{"formula": "ZnTe", "sg": "R-3m", "case": "sheet, 1 layer", "xc": "mTASK", "calculated smallest direct gap [eV]": 1.934, "expt.": "bulk ZnTe (F-43m): band gap = 2.2 eV (approximate)"}
{"formula": "monoclinic Ba-Pt-Pd compound Ba2PtPd", "sg": "P2_1/m, no. 11", "case": "(100) surface, 5.7 Å thin film", "xc": "PBEsol", "calculated band gap E_g [eV]": 0.00}